Calculated properties

At the HSE level, a neutral Te vacancy (site 3 of 6) in Cd4Hg3SeTe6 in P1 (28-atom cell, from the pure elements) shows a defect formation energy of 1.9 eV.

At the DFT-LDA level, a substitutional carbon impurity at the antimony site in SbTeSe in C2/m (substitution level 1/12) (remark: doubtful: it includes the strain energy of another functional's geometry) shows a substitution energy of 4.0 eV.